With r²SCAN, we obtain for C on O's site next to Si on Hf's site in HfO2 (space group Pca21) (charge +1, at a 4-fold site of O, C1 symmetry, local vibrational mode: the 3rd highest of 4) (remark: its lab check passed, but had no case like this) a harmonic wavenumber of 843 cm-1, a harmonic wavenumber (¹³C in place of ¹²C at the defect's C) of 841 cm-1, a harmonic wavenumber (³⁰Si in place of ²⁸Si at the defect's Si) of 838 cm-1 and a harmonic wavenumber (¹⁸O in place of ¹⁶O at an O 1.66 Å from the defect's Si) of 835 cm-1. With GGA-PBEsol, we obtain for the band of the bend of OH bonded to In (mixed with the torsion of OH bonded to Si; the higher in wavenumber of 2 such; one mode per cell) at the reacting site after the step In-O-H* + HfCl4 → In-O-HfCl3* + HCl (earlier: InMe3 binds at O-H and loses Me as CH4, then H2O replaces the grafted group's Me with OH, releasing CH4 (twice)) on α-cristobalite SiO2(101) with 4.9 single silanols per nm² (1.6 nm² cell) (remark: such values missed their lab check in r2SCAN+rVV10; another conformer than in r2SCAN+rVV10; the product may have lower forms) a harmonic wavenumber of 966 cm-1. Calculations on MoO2(acac)2 adsorbed on Mo(321) precovered with 5.4 CH3 per nm² (1.67 nm² cell, acac: acetylacetonate) with rev-vdW-DF2 (remark: this method missed its lab check on clean surfaces; the layer rearranges into a higher form than its reference, and a lower one may exist; the search may have missed a lower arrangement of the layer) yield an adsorption energy (negative if bound) of -4.81 eV. Calculations on an ordered monolayer of the aminosilane C15H33NSi (O-H* + R-SiMe2(NMe2) → O-SiMe2R* + HNMe2, R = undec-10-enyl) on 4H-SiC(0001):OH, with a 1:1 ratio of OH to top-layer Si atoms (areal density 2.04 nm⁻², 1-molecule supercell) with r2SCAN+rVV10 on rev-vdW-DF2 geometries (remark: this kind of calculation missed its lab check; on the hexagonally stacked one of this polytype's two terraces; such changes were mostly too negative; the uncoated slab has two close forms, which differ in work function; the reference surface relaxed to a lower form) yield a change in work function on coating (the step in the vacuum level, with no band bending) of -0.29 eV. With LAK on r2SCAN geometries, we obtain for an O atom (bonded to 2 In and 2 Ga at 1.92 to 2.28 Å) in amorphous phase of In-Ga-Zn-O with 1:4:1 cation stoichiometry (undefected host, quenched structure no. 8) (remark: such values missed their lab check; a learned potential made the glass) a quadrupole coupling C_Q of ¹⁷O of -1.43 MHz. Calculations on a defect pair of a Ca substitutional on Al and a Hf substitutional on Al in sapphire (aluminium oxide) (charge -1, spin 1/2, about C3 symmetry, nucleus: Al with 6 O at 1.84 to 2.01 Å, 3.52 Å from the atom with the most spin, mean of 3 alike) with HSE (remark: the isotropic part lacks core polarization) yield a principal ²⁷Al hyperfine value (smallest in size) of 1.96 MHz, a principal ²⁷Al hyperfine value (middle in size) of 2.15 MHz and a principal ²⁷Al hyperfine value (largest in size) of 3.79 MHz. Calculations on a defect pair of substitutional Al and substitutional Si in cubic carbon (space group Fd-3m, no. 227) (ground-state configuration in each charge state) with r²SCAN yield a lowest principal value of the elastic dipole (positive if it expands the crystal) (charge +1, Fermi level at the valence band top) of 14.8 eV, a middle principal value of the elastic dipole (positive if it expands the crystal) (charge +1, Fermi level at the valence band top) of 58.3 eV and a highest principal value of the elastic dipole (positive if it expands the crystal) (charge +1, Fermi level at the valence band top) of 58.3 eV. Calculations on the reaction N2H4(g) → N2H3* + H* (dissociative adsorption; N2H3 goes to the Al atom and H to the N atom) at two top atoms that face each other across a trough (bare Al and bare N) on adsorbate-free AlN(10-10) (computational cell spanning 1.23 nm^2) with r2SCAN+rVV10 (remark: charges from the smooth valence density) yield a Bader charge of the reacting Al atom at the transition state of 2.40 e and a Bader charge of the reacting H atom at the transition state of 0.50 e. With LAK ΔSCF on r2SCAN geometries, we obtain for a random atom in amorphous phase of In-Ga-Zn-O with 2:1:1 cation stoichiometry (without defects) (remark: not checked against measurements; a learned potential made the glass) a core-level O 1s binding-energy shift (relative to its element's mean in the defect-free film, mean over the 7 sites where it's bonded to 3 In and 1 Ga) of 0.17 eV, a core-level O 1s binding-energy shift (relative to its element's mean in the defect-free film, mean over the 7 sites where it's bonded to 4 In) of -0.20 eV and a core-level O 1s binding-energy shift (relative to its element's mean in the defect-free film, mean over the 4 sites where it's bonded to 1 In, 2 Ga and 1 Zn) of 0.59 eV. With LAK on r2SCAN geometries, we obtain for a Zn atom (bonded to 4 O at 1.97 to 1.99 Å) in amorphous In-Zn oxide (In:Zn = 1:1) (defect-free, quenched sample 7) (remark: such values missed their lab check; a learned potential made the glass) a quadrupole coupling C_Q of ⁶⁷Zn of -15.8 MHz. With ωB97X-D3(BJ), we obtain for the protolytic elimination of HCl from WOCl<sub>2</sub>I<sub>2</sub> + HI to form WOClI<sub>3</sub> in the gas phase a W-I distance (new bond in the first product) of 2.63 Å, a W-I Mayer bond order (new bond in the first product) of 1.11, a Hirshfeld charge on the W in the first product of 0.53 e, a H-Cl distance (new bond in the second product) of 1.28 Å and a H-Cl Mayer bond order (new bond in the second product) of 0.99. With optB88-vdW on rev-vdW-DF2 geometries, we obtain for an ordered monolayer of the alkyne C8H6 (R-C≡CH → RCC* + ½ H2, R = phenyl) on bare Ir(111) surface (remark: this kind of calculation missed its lab check) a packing density with the lowest energy per molecule (out of 3.93, 4.49 and 5.24) of 3.93 molecules/nm². Calculations on an O atom (bonded to 2 Ga and 1 Zn; 2.95 Å from the defect) at an O vacancy (charge 0; the missing O was bonded to 2 Ga and 1 Zn; nearest metals Ga at 1.5 Å, Ga at 1.6 Å, Zn at 3.3 Å, Ga at 3.3 Å and Ga at 3.5 Å) in amorphous Ga-Zn mixed oxide with a molar Ga-to-Zn ratio of 2:1 with LAK on r2SCAN geometries (remark: such values missed their lab check; a learned potential made the glass) yield a quadrupole coupling C_Q of ¹⁷O of 3.56 MHz. Calculations on a Be substitutional on Zr in monoclinic zirconium oxide (space group P2<sub>1</sub>/c, no. 14) (in the q = 0 charge state) with r²SCAN (remark: metastable, as the same atoms form a lower defect) yield a Bader charge of O (one atom 4.3 Å from the defect's centre) of -1.35 e and a Bader charge of O (one atom 5.9 Å from the defect's centre) of -1.34 e. With HSE, we obtain for an As vacancy close to the interface between Al<sub>2</sub>O<sub>3</sub> and the As-terminated GaAs(001) surface (9.4 Å into the GaAs from interface 1, the upper As-terminated (001) face of GaAs against Al2O3, at a site bonded to 4 Ga) (remark: one site in one model) a net spin moment (charge state +2) of 1 μB, a shortest distance across the vacancy, Ga-Ga (charge state +2) of 4.28 Å and a largest Hirshfeld spin of one atom, on Ga (charge state +2) of 0.21 μB. With RPBE on rescaled rev-vdW-DF2 geometries, we obtain for Sc substituting for one Ni atom at a depth of 0.3 Å in Ni/Si-terminated NiSi(111) (b < a < c setting, Sc relaxes off-site) (remark: the same calculation in rev-vdW-DF2 missed its lab check on pure metals; a host atom moved far off its site; reference state: metastable, as a structure with a displaced host atom lies lower) a segregation energy (from the like site 4.0 Å deep, negative if this site is favored) of -1.96 eV. With LAK on r2SCAN geometries, we obtain for an O atom (bonded to 4 Zn; 2.73 Å from the defect) at an O vacancy holding two H (charge 0; as two H on metals; the missing O was bonded to 4 Zn; nearest metals Zn at 1.9 Å, Zn at 1.9 Å, Zn at 2.3 Å, Zn at 2.4 Å and Zn at 3.1 Å) in amorphous In-Zn mixed oxide with a molar In-to-Zn ratio of 1:5 (remark: such values missed their lab check; a learned potential made the glass) a quadrupole coupling C_Q of ¹⁷O of -2.91 MHz. With r2SCAN+rVV10, we obtain for As on Bi's site in BiSbTe3 (space group P2/m) (an ordered alloy) a Bader charge of the As atom (defect charge 0) of 0.22 e. With LAK on r2SCAN geometries, we obtain for an In atom (bonded to 6 O at 2.14 to 2.29 Å) in amorphous In-Ga oxide (In:Ga = 3:1) (defect-free, quenched sample 7) (remark: such values missed their lab check, which had only other elements; a learned potential made the glass; the sign means little, as η is near 1) a quadrupole coupling C_Q of ¹¹⁵In of 147 MHz. Calculations on Bi migration by the vacancy mechanism in Ag (space group Fm-3m) (on Ag's site, paired with a vacancy of Ag) with PBEsol on r2SCAN geometries (remark: the same calculation in r2SCAN missed its lab check on differences between solutes) yield an activation energy of diffusion with equilibrium vacancies of 1.54 eV and an activation energy of diffusion at a fixed vacancy concentration of 0.55 eV. With RPBE, we obtain for a single Pt adatom at a type-A step edge (square microfacet) of Co(0001) (remark: the same calculation in r2SCAN+rVV10 missed its lab check on barriers; a lower route may have been missed) a barrier for descending the step by exchange, from its upper edge of 0.304 eV. Calculations on a defect pair of an Al substitutional on Zn and a Na substitutional on Zn in zincite (zinc(II) oxide) (charge 0, C1 symmetry, local vibrational mode: the highest of 7, mainly a stretch of O-Al) with r²SCAN yield a share of the mode's kinetic energy (on an O 1.75 Å from the defect's Al) of 0.60, a share of the mode's kinetic energy (on the defect's Al) of 0.36 and an angle of the motion from the c axis (for the defect's Al) of 69 degrees. Calculations on a regular Si atom (as a self-trapping site) near the interface of SiO2 on Si(001) (model 2) (4.9 Å into the amorphous SiO2 from interface 2, at a site bonded to 4 O, Fermi level at the VBM of Si) with HSE (remark: one site in one model; not checked against measurements) yield a formation energy from the neutral site as built (charge 0) of 0.00 eV. Calculations on a C atom (in C2H6N; bonded to 3 H and N; one of 2 alike) of the adsorbed product of the step Ti(NMe2)4 → Ti(NMe2)3* + NMe2* on bare Pt(111) (coverage 0.94 per nm²) with r2SCAN+rVV10 (remark: the program warned about the relaxation's electronic state; the product may have lower forms) yield a bond length C-H of 1.10 Å, a bond length C-N of 1.47 Å and a height above the adsorbate-free surface's top heavy atom of 2.7 Å.